DFT results

At the DFT-LDA level, FeIr$_{2}$Al$_{3}$ (space group P4/mmm) shows a magnetization M of 0.0 μB/atom.